[r2SCAN] Ag at the Σ3 (111)[1-10] symmetric tilt grain boundary of bcc W, replacing W at the most open boundary site, coverage of one solute atom per 0.70 nm² (remark: this method missed its lab check): solute segregation energy, referenced to a substitutional site in bulk W (negative values favour segregation) = -1.44 eV